Simulation summary

crystal & case & theory & remark & common logarithm of the reaction probability per surface collision from the gas phase at 300 °C, layer blocking not included \\
\hline
the reaction MoO2I2* → MoO2I* + I* on Mo(110) precovered with 8.9 C per nm² & 1.12 nm² cell & harmonic transition-state theory on RPBE//rev-vdW-DF2 & the layer has a lower arrangement that the search missed; the surface itself rearranges; the layer rearranges into a higher form than its reference, and a lower one may exist; may include a further rebuilding of the surface & 0.0 \\
the reaction O2* → 2 O* on Rh(111) precovered with 11.9 O per nm² & 1.01 nm² cell & harmonic transition-state theory on RPBE//rev-vdW-DF2 & any barrier to entering the layer is left out & -13.0 \\
reaction Ru(EtCp)2* → Ru(cyclo[C(CHCH3)CHCHCHCH])(EtCp)* + H* on Ru(0001) precovered with 5.0 O per nm² & surface cell area 1.59 nm² & harmonic transition-state theory on rev-vdW-DF2 & this method missed its lab check on clean surfaces' barriers; the barrier may be too high, as the path starts above the reactants' lowest state; any barrier to entering the layer is left out; may be too fast, as any rise to the separated fragments isn't counted & 0.0 \\